{"formula": "NiAs", "sg": "Cmc2_1", "measured": "NiAs (hexagonal, P63/mmc): formation enthalpy -72 kJ/mol, or -0.373 eV/atom (298 K)", "xc": "r2SCAN", "remark": "doubtful: it includes the strain energy of another functional's geometry", "ΔE_f [eV per atom]": -0.3}
{"formula": "CdZnSeTe", "sg": "R3m", "xc": "PBE", "ΔE_f [eV per atom]": -0.6}
{"formula": "Zn2STe", "sg": "P3m1", "xc": "PBEsol", "ΔE_f [eV per atom]": -0.5}
{"formula": "beta-GaS", "case": "isolated sheet, layer count 1", "xc": "PET-OMat-S+D3(BJ) (machine-learned potential)", "ΔE_f [eV per atom]": -0.7}